Calculated properties

formula, space group, case, method, remark, result
a Si dangling bond (backed by two N and one O) with added F near the interface of Si2N2O on Si(001), -, 3.5 Å into the amorphous Si2N2O from interface 1, HISS, one site in one model; shallow levels aren't counted; a lower structure may be missing, equilibrium charge state for any Fermi level position in the Si gap 0.00 e
amorphous Al2O3 on amorphous InGaZn4O7, -, Zn atom (bonded to 3 O at 1.97 to 2.16 Å and 1 Zn at 2.81 Å; 1.8 Å from the defect's centre; 2.9 Å into the amorphous InGaZn4O7 from the interface) at an O vacancy (charge 0; 2.2 Å into the amorphous InGaZn4O7 from the interface) in a stack, PBEsol ΔSCF on HSE06 geometries, atoms' shifts narrowly missed their lab check; one small model of the interface, Zn 2p CLS vs. mean BE inside defect-free a-InGaZn4O7 0.53 eV; Zn 2p initial-state shift with respect to the average binding energy in the interior of the amorphous InGaZn4O7 without the defect 0.92 eV; screening contribution to the Zn 2p binding-energy shift with respect to the average inside the a-InGaZn4O7 without the defect -0.39 eV
"amorphous mixed oxide of indium, gallium and zinc in the atomic proportions 1:3:6", -, "O atom (neighbours Zn at 1.85 Å (which has 3 O), Zn at 2.03 Å (4 O), Zn at 2.07 Å (4 O), In at 2.18 Å (5 O)), defect-free, quenched sample 8, 1 eV broadening, energy scale calibrated to ZnO's measured peak", r²SCAN with a full core hole, not checked against measurements; a learned potential made the glass, O K-edge absorption intensity at the top of peak 1 of 4 (as a cross section) 0.82 Mb; σ_abs at O K-edge peak 2 of 4 0.90 Mb; O K-edge absorption cross section at the 3rd of 4 peaks 0.81 Mb; O K-edge XAS peak cross-section (peak 4 of 4) 0.41 Mb
Cl at the coincidence interface of Ru(0001) with N-terminated WC-type TaN(0001), -, "substituting on the most open Ru site, one solute atom per 1.01 nm², matched at 16:13 surface cells, rotated by 13.9°, TaN strained by 2.2% and 2.2%", r2SCAN, "not checked against measurements; an idealized interface, with no sites tried inside the TaN", segregation energy relative to a substitutional site in bulk Ru (negative = favorable segregation) -0.16 eV
N interstitial defect near the interface between SiO2 and the underlying Si3N4, -, "1.2 Å into the amorphous SiO2 from interface 1, bonded to 1 N at charge +3, bonded to 3 Si at charge -3", HISS, one site in one model; its rebonding leaves an atom further out short of a bond; the defect moves or rebonds away from this site; not converged with the cell's size; its depth differs with its charge; the same calculation in HSE06 missed its lab check, effective correlation energy U for defect charge q = +2 1.41 eV; effective correlation energy U for defect charge q = +1 0.25 eV
(100) face of β-ZrF4, -, "ligand transfer F* + Al(CH3)3 → CH3* + AlF(CH3)2, which hands CH3 to a top Zr atom (originally bonded to 6 F; already with 1 CH3 in place of as many F), 1.54 nm² cell", rev-vdW-DF2//r²SCAN+rVV10, not checked against measurements, "most strongly bound state energy found, relative to the isolated reactants -1.09 eV"
substitutional Ga on one Sc site 2.6 Å below the Sc-terminated ScSi(010) surface, -, axes c < a < b, rev-vdW-DF2, "this method missed its lab check on pure metals; run without spin, though it may be magnetic; reference state: run without spin, though it may be magnetic", segregation energy E_seg with respect to the same type of site at a depth of 4.8 Å (negative if this site is favoured) -0.06 eV
monoclinic hafnium(IV) oxide, P2_1/c, "Zr_{Hf}-Si_{Hf} complex, charge +1, spin 1/2, about C1 symmetry, nucleus: Zr with 7 O at 2.01 to 2.52 Å, part of the defect, 4.1 Å from the atom with the most spin", HSE06, the isotropic part is numerically unsure by about 3 MHz; the isotropic part lacks core polarization, ⁹¹Zr principal hyperfine coupling constant of smallest magnitude 0.81 MHz; intermediate-magnitude principal value of the ⁹¹Zr hyperfine tensor 0.88 MHz; ⁹¹Zr hyperfine interaction tensor eigenvalue of greatest magnitude -1.05 MHz
Ga2Se3 monolayer in the α-In2Se3 structural family, -, "at -4% biaxial strain, in a form with sixfold metals and the middle anion off-centre, on the polar form's lattice", PBEsol, "not checked against measurements; the gap closes away from the polar form, so it's sensitive to the k-mesh", energy relative to the polar phase 40.11 meV per 5-atom cell
"TaN(100) (cubic, clean, distorted)", -, "Mo atom (in Cl4MoO; bonded to O and 4 Cl, and to N and 2 Ta of the surface) of reacted MoOCl4 (split into Cl4Mo (on N and Ta) and O (on Ta)), coverage 0.65 per nm²", RPBE ΔSCF on r²SCAN+rVV10 geometries, "not checked against measurements; the thin slab distorts; the surface is metastable, as it has a lower form; the slab is probably too thin, so it may be 0.4 eV off; other products may be lower; less sure for a transition metal in a compound", ΔBE(Mo 3d5/2) vs. Mo bonded to O and 4 Cl in MoOCl4(g) (adsorbate-free surface work function added) -7.96 eV
gas-phase reaction Ti(iBu)(OMe)3 → Ti(OMe)3 + iBu, -, -, a collision-limit estimate on PBE0-D3(BJ), not checked against measurements, common logarithm of an upper bound on the high-pressure-limit rate constant in s⁻¹ at 200 °C -3.1; common logarithm of an upper bound on the high-pressure-limit rate constant in s⁻¹ at 300 °C 1.1; common logarithm of an upper bound on the high-pressure-limit rate constant in s⁻¹ at 400 °C 4.1
amorphous In2O3, -, "O atom (neighbours In at 2.07 Å (which has 4 O), In at 2.11 Å (5 O), In at 2.14 Å (5 O); 2.1 Å from the defect) at an O vacancy (charge +2; the missing O was bonded to 4 In; nearest metals In at 2.2 Å, In at 2.6 Å, In at 2.7 Å, In at 2.8 Å and In at 3.6 Å)", r²SCAN with half a core hole, such values missed their lab check; a learned potential made the glass; includes a lasting rearrangement of the glass, "O K-edge NEXAFS onset shift referenced to the same atom without the defect 0.27 eV; ΔE_centroid (O K-edge XAS, relative to the same atom without the defect) -0.19 eV"
"Pca2₁ HfO2 with 6.25% La on cation sites, compensated by vacancies on 1.56% of O sites", -, "clamped to the polar phase's (001) plane at +3% biaxial strain, in its own lowest orientation, one quasi-random Hf30La2O63 cell", r²SCAN+rVV10, not checked against measurements, shortest pseudocubic lattice parameter 4.964 Å; length of the middle pseudocubic axis 5.195 Å; length of the longest pseudocubic cell edge 5.421 Å
(111)-oriented silicon in which every top surface atom carries one H atom, -, "etch step (*Si)3SiH + Br(g) → (*Si)3Si• + HBr(g) (Br• taking H), 1.15 nm² cell", HSE06-D3(BJ)//r²SCAN+rVV10 with a CCSD(T) cluster correction, this method missed its lab check on barriers; a barrierless path may exist; semilocal DFT tends to lower or remove radicals' barriers; the product is barely a minimum; the saddle may be that of another motion, "energy barrier for the back reaction from the adsorbed product complex 0.01 eV; overall barrier height (greatest energy of any state above any preceding one, desorption steps included) 0.12 eV"
normal Si–O bond near the SiO2/SiC interface on the polar faces of the 4H polytype, -, "1.7 Å into the amorphous SiO2 from interface 1, the Si face, (0001), of 4H-SiC against SiO2, total charge 0, reaction: among the atoms of Si-O + HF, a step that breaks F-H and forms Si-F and O-H", r²SCAN+rVV10, one path at one site in one model; not checked against measurements, "IS energy referenced to the separated reactants, neutral site and gas-phase HF 0.10 eV; final-state energy on the reaction path, measured from the unreacted neutral site and isolated HF 1.00 eV"
ruthenium monosilicide (RuSi), Pm-3m, interstitial molybdenum (Mo_{i}) diffusion, r2SCAN, -, QTAIM (Bader) net atomic charge of Mo at the saddle point 0.00 e; μ(Mo) at the transition state 0 Bohr magnetons; relaxation volume at the saddle point 31.8 Å3; shortest Mo-Si interatomic distance at the saddle point 2.22 Å; shortest Mo-Ru interatomic distance at the saddle point 2.25 Å
"amorphous mixed oxide of indium, gallium and zinc in the atomic proportions 2:1:3", -, "In atom (bonded to 6 O; to 5 O without the defect; 2.72 Å from the defect) at interstitial H (charge -1; as a hydroxyl; nearest metals Zn at 2.5 Å, Zn at 2.6 Å, Zn at 2.6 Å, Ga at 2.7 Å and In at 2.7 Å)", LAK on r²SCAN geometries, "such values missed their lab check, which had only other elements; a learned potential made the glass; it may ionize in a larger cell; metals trap two of the electrons, and in HSE06 such forms are almost never as stable as charge +1", indium-115 quadrupolar coupling C_Q 277 MHz
amorphous InGaZnO4 of low density (5.53 g/cm³), -, "O atom (neighbours Ga at 1.84 Å (which has 4 O), In at 2.10 Å (4 O), In at 2.14 Å (4 O); 3.48 Å from the defect) at an O vacancy (charge 0; the missing O was bonded to 3 In and 1 Zn; nearest metals In at 1.7 Å, Zn at 2.0 Å, In at 2.5 Å, In at 2.9 Å and In at 2.9 Å), 1 eV broadening, energy scale calibrated to ZnO's measured peak", r²SCAN with half a core hole, such values missed their lab check; a learned potential made the glass, rising-edge energy at 0.25 Mb in the O K-edge absorption spectrum 531.48 eV; centre of gravity of the oxygen K-edge X-ray absorption spectrum over 528–548 eV 538.51 eV; position of the 1st of 3 absorption peaks at the O K edge 535.8 eV; O K-edge absorption peak energy (2nd of 3 peaks) 538.5 eV; O K-edge absorption peak energy (3rd of 3 peaks) 546.9 eV
polar orthorhombic (Pca21) Hf0.5Zr0.5O2 with Er on 6.25% of the cation sites and compensating vacancies on 1.56% of the O sites, -, "(001) film at -2% biaxial strain, one quasi-random Hf15Zr15Er2O63 cell, uniform polarization reversal through the tetragonal structure", PBEsol, not checked against measurements, "activation barrier for ferroelectric switching 41.2 meV per formula unit; energy of the polarization-reversed state with respect to the starting state, for a fixed dopant arrangement 15.1 meV per formula unit; Psp (half the switching charge along c) 54.8 μC cm⁻²"
amorphous In-Ga-Zn oxide (In:Ga:Zn = 1:3:2), -, metal atom (of those within 4 Å) whose 1s level changes most at interstitial H (charge +1), HSE06 ΔSCF on r²SCAN geometries, not checked against measurements; a learned potential made the glass; some sites include a lasting rearrangement of the glass, 1σ width of the Ga 2p core-level shift (CLS) distribution for the 15 sites where that species is Ga 0.25 eV; 1σ width of the In 3d core-level shift (CLS) distribution for the 5 sites where that species is In 0.24 eV; 1σ width of the Zn 2p core-level shift (CLS) distribution for the 15 sites where that species is Zn 0.29 eV
gaseous La(iPr-fmd)2, -, "name: bis(N,N'-diisopropylformamidinato)lanthanum", binary-encounter-Bethe (BEB) theory on G0W0 levels//ωB97X-D3(BJ), not checked against measurements, "k_ion (Maxwellian electrons, kBT = 2 eV) 8.4e-15 m³/s; k_ion (Maxwellian electrons, kBT = 3 eV) 2.9e-14 m³/s; k_ion (Maxwellian electrons, kBT = 5 eV) 1.1e-13 m³/s; k_ion (Maxwellian electrons, kBT = 10 eV) 4.5e-13 m³/s"
oxidation of the Ge–Si linkage in the SiGe model compound GeH(SiH3)2–SiH3 with AcOOH in H2O, -, "3 further explicit waters, etchant at 1 mol/L, one-step oxidation", ωB97M-V/SMD//B3LYP-D4, this method missed its lab check, "electronic energy of the transition state relative to the separated reactants (Ge-O forms, Si-O forms, Ge-Si breaks, O-O breaks and 4 H transfers) 56.0 kJ/mol"
"gallium zinc oxide (amorphous, 1 Ga per 1 Zn)", -, "Zn atom (bonded to 4 O at 1.96 to 2.12 Å), defect-free, quenched sample 8", r²SCAN with semicore states, such values missed their lab check; a learned potential made the glass, C_Q(⁶⁷Zn) -18.4 MHz
"amorphous mixed oxide of indium, gallium and zinc in the atomic proportions 5:1:3", -, "O atom (bonded to 3 In and 1 Zn; 2.44 Å from the defect) at an O vacancy (charge +2; the missing O was bonded to 2 In and 2 Zn; nearest metals In at 2.1 Å, Zn at 2.2 Å, In at 2.6 Å, Zn at 2.8 Å and In at 3.4 Å)", HSE06 on r²SCAN geometries, such values missed their lab check; a learned potential made the glass, C_Q (e²qQ/h) of ¹⁷O 4.61 MHz